DFT results

IrInO4 (space group P2/c)
functional: AM05
density of electronic states g(E) within roughly 0.4 eV on either side of the Fermi level: 0.719 states/eV per atom

NiAs-type SnPt (space group P6₃/mmc, hexagonal), gold-for-tin substitution, sublattice concentration 1/16
functional: DFT (PBEsol)
unit-cell edge length a: 4.112 Å
unit-cell edge length c: 5.448 Å
⟨d⟩ from the doped site to its 6 NNs: 2.763 Å
relative change in mean atomic volume: -0.403 %

TiCoScSi₂ (space group C2/m, monoclinic), iron-for-cobalt substitution, sublattice concentration 1/6
functional: TM
remark: doubtful: it includes the strain energy of another functional's geometry
substitution energy E_sub: 0.4 eV

Al₂CuNi₃ (space group P4/mmm, tetragonal)
functional: DFT (r2SCAN)
B_0: 182 GPa

beta-HCoO₂, (10-10) slab, thickness t = 6.6 Å
functional: DFT (LDA)
work function: 5.3 eV

CuLi₅O₄ (space group C2/m, monoclinic), neutral copper monovacancy, supercell of 40 atoms
functional: vdW-DF-cx
total magnetization of the cell: 3 μ_B
largest atomic spin magnetic moment: 0.521 μ_B

GaScY₆N₈ (space group R-3m, rhombohedral), neutral interstitial lithium atom, supercell of 48 atoms
functional: DFT (r2SCAN)
maximum change in position of a host atom: 0.278 Å

CoFe₇ (space group P-6m2, hexagonal)
functional: DFT (r2SCAN)
remark: without LO-TO splitting
highest-frequency Γ mode without LO–TO splitting: 339 cm⁻¹

RhNb₅ (space group P2/m, monoclinic)
functional: MACE-MPA-0 (machine-learned potential)
B_0: 213 GPa

Y4SiAs2Se (space group I-4m2), (100) surface, 5.7 Å film
functional: DFT (LDA)
remark: doubtful: it includes the strain energy of another functional's geometry
surface energy: 0.9 J/m^2

Nb₂CaSrO₆ (space group I-42m, tetragonal), (100) slab, thickness t = 8.4 Å
functional: HSE12s
remark: doubtful: it includes the strain energy of another functional's geometry
surface energy: 1.3 J/m^2

Al₃Pt₂Y (space group P-3m1, trigonal), zinc-for-aluminum substitution, sublattice concentration 1/27
functional: r²SCAN+SOC
density of electronic states g(E) within roughly 0.4 eV on either side of the Fermi level: 0.357 states/eV per atom